DFT results

Si at the Σ17 (530)[001] symmetric tilt grain boundary in bcc W (interstitial, 3.42 solute atoms per nm²) was studied in r2SCAN meta-GGA (remark: the solute changed the boundary's structure), where its d_min(Si-W) equals 2.44 Å, its q_Bader(Si solute) equals -0.47 e and its normal expansion relative to the clean grain boundary equals 0.31 Å.